Computed values

| Compound | System | Method | (0/2+) transition level above the valence band [eV] | (0/2+) transition level below the conduction band [eV] | (1-/0) acceptor level above the valence band [eV] | (1-/0) acceptor level below the conduction band [eV] | (2-/1-) double acceptor level above the valence band [eV] | (2-/1-) double acceptor level below the conduction band [eV] |
|---|---|---|---|---|---|---|---|---|
| wurtzite AlN | Ti–H defect pair (Ti_{Al}–H_{i}) | hybrid DFT (HSE06) | 2.28 | 3.32 | 4.17 | 1.43 | 5.59 | 0.01 |